## bare Si(100), with buckled dimers (p(2×2)), C atom (bonded to O and 2 C, and to Si of the surface) of intact adsorbed acetone, coverage 0.85 per nm²
r2SCAN ΔSCF on r2SCAN+rVV10 geometries results
BE(C 1s) relative to E_vac of the surface prior to adsorption (single-line experimental calibration): 290.46 eV

## gas-phase reaction GeH3(NEtMe) → GeH3(NHMe) + C2H4
ωB97M(2)//PBE0-D3(BJ) results
remark: not checked against measurements
one-step enthalpy of the transition state relative to the reactants at 298 K: 269.5 kJ mol⁻¹

## amorphous phase of In-Ga-Zn-O with 2:1:3 cation stoichiometry, Zn atom (bonded to 4 O; 3.91 Å from the defect) at an O vacancy (charge 0; the missing O was bonded to 1 In, 2 Ga and 1 Zn; nearest metals Ga at 1.5 Å, In at 1.9 Å, Zn at 2.0 Å, Ga at 2.4 Å and In at 3.2 Å)
DFT (r2SCAN) results
remark: not checked against measurements; a learned potential made the glass; with the core hole its sign may differ
initial-state contribution to the Zn 1s binding energy shift from the average over Zn atoms in the defect-free film: 0.19 eV
initial-state Zn 1s core-level binding energy shift relative to the same atom in the defect-free structure: -0.13 eV

## amorphous In-Ga-Zn oxide (In:Ga:Zn = 2:1:2), O atom (bonded to 2 In and 1 Ga; to 3 In and 1 Ga without the defect; 2.61 Å from the defect) at an O vacancy holding one H (charge -1; as H on metal; the missing O was bonded to 3 In and 1 Ga; nearest metals Ga at 1.6 Å, In at 2.2 Å, In at 2.4 Å, In at 2.5 Å and Ga at 3.4 Å)
HSE06 on r2SCAN geometries results
remark: such values missed their lab check; a learned potential made the glass; it may ionize in a larger cell; metals trap two of the electrons, and in HSE06 such forms are almost never as stable as charge +1; includes a lasting rearrangement of the glass; the sign means little, as η is near 1
¹⁷O QCC (C_Q): 5.46 MHz

## AlClF2 adsorbed on the Al/Ir-terminated IrAl(110) surface
optB88-vdW//rev-vdW-DF2 results
remark: the same calculation in rev-vdW-DF2 missed its lab check on binding energies
harmonic ΔG_ads at 200 °C, 10 Pa: -0.96 eV
harmonic ΔG_ads at 300 °C, 10 Pa: -0.69 eV
harmonic ΔG_ads at 400 °C, 10 Pa: -0.42 eV

## the gas-phase dissociative ionization e⁻ + GeHMe3 → GeMe3⁺ + H + 2 e⁻
ωB97M-V//ωB97X-D3(BJ) results
remark: not checked against measurements
E_th (thermochemical, 0 K): 9.85 eV

## hydroxylated α-Al2O3(0001), with 15.3 bridging OH per nm², band of the Al-O stretch of OH bonded to two Al (mixed with the motion of the slab's own bonds; one mode per cell) at the reacting site after the step O-H* + SiMe2(NMe2)2 → O-SiMe2(NMe2)* + HNMe2, 1.4 nm² cell
rev-vdW-DF2 results
remark: the product may have lower forms
mean bond length ⟨r⟩ of the stretching bonds: 1.823 Å

## bare W(110), surface W atom (bonded to 10 W, and to Cl of the adsorbate; level with the adsorbate-free surface's top heavy atom; one of 3 alike) beside the adsorbed product of the step SiH2Cl2 → SiH2Cl* + Cl*, coverage 0.88 per nm²
r2SCAN on r2SCAN+rVV10 geometries results
remark: the product may have lower forms
Bader atomic charge q(W) in the electronic ground state: 0.09 e
Bader atomic charge q(W) in the core-hole final state, hole charge counted: -0.46 e

## SiO2 in the amorphous state, one H2O molecule, at rest in the deepest energy well of a single cell, centered 2.69 Å from the closest atom of the undisturbed matrix, with a closest contact of 2.06 Å between H and O
r2SCAN+rVV10 results
remark: a learned potential made the glass
7th largest harmonic wavenumber of the guest species with the host immobilized: 190 1/cm
8th largest harmonic wavenumber of the guest species with the host immobilized: 130 1/cm
9th largest harmonic wavenumber of the guest species with the host immobilized: 70 1/cm

## amorphous Al2O3 between Mo(110) electrodes with 6.2 more O per nm², O atom (bonded to 3 Al at 1.77 to 1.87 Å; 4.7 Å into the amorphous Al2O3 from the electrode's outer plane) in a stack
r2SCAN ΔSCF results
remark: atoms' shifts narrowly missed their lab check; one small model of the interface; the stack has a lower, rebuilt form; the oxide's binding energies are probably too high
binding energy of the oxygen 1s core level from the Fermi energy, calibrated using one experimental line: 532.05 eV

## amorphous HfO2 surface with OH at an areal density of 6.7 nm⁻², surface Hf atom (bonded to 6 O, and to O of the adsorbate; 3.2 Å below the adsorbate-free surface's top heavy atom) beside intact adsorbed AlMe2(OiPr), coverage 0.84 × 10¹⁴ cm⁻²
r2SCAN on r2SCAN+rVV10 geometries results
remark: one small patch, and a learned potential made the glass
Bader atomic charge q(Hf) in the electronic ground state: 2.65 e
Bader atomic charge q(Hf) in the core-hole final state, hole charge counted: 2.79 e

## reaction H3PO4 + SiCl(OSiH3)3 → SiCl(OSiH3)2(OP(O)(OH)2) + SiH3(OH) in aqueous solution, in pure water, 1 M undissociated molecules, continuum solvation only
PBE0-D3(BJ)/SMD//B3LYP-D4 results
remark: checked against only a few measurements
change in Gibbs energy on reaction at 25 °C: 21.1 kJ mol⁻¹